First-principles data

Within r2SCAN+rVV10, a 4-layer stack of GaS in AbbA BccB CbbC AccA stacking (sites lettered from the bottom, anions in capitals) (remark: not checked against measurements) is found to have a fraction of the CBM probability density in layer 1 from the bottom of 9 %, a fraction of the CBM probability density in layer 2 from the bottom of 41 %, a fraction of the CBM probability density in layer 3 from the bottom of 41 % and a fraction of the CBM probability density in layer 4 from the bottom of 9 %.